DFT results

| Formula | Symmetry | Method | Volume [Å³/atom] |
|---|---|---|---|
| ZrTi$_2$Te$_6$ | P$\bar{3}$1m, #162 | rev-vdW-DF2 | 28.0 |
| TaV$_3$Pt$_8$Ni$_4$ | I222, #23 | DFT (PBEsol) | 13.6 |
| La$_2$Ga$_2$Te$_2$SeS | Pm, #6 | r2SCAN meta-GGA | 26.9 |
| Zn3RuOs2F18 | P3 | SevenNet-0 (machine-learned potential) | 14.0 |
| YGa$_3$N$_4$ | Pmm2, #25 | r2SCAN meta-GGA | 12.9 |
| TiIrSi | Pnma, #62 | DFT (PBEsol) | 14.3 |
| Mg$_3$HgSe$_2$Te$_2$ | Amm2, #38 | HSE06 hybrid DFT | 30.4 |
| Nb2Mo7W5 | Pm | DFT (PBEsol) | 15.7 |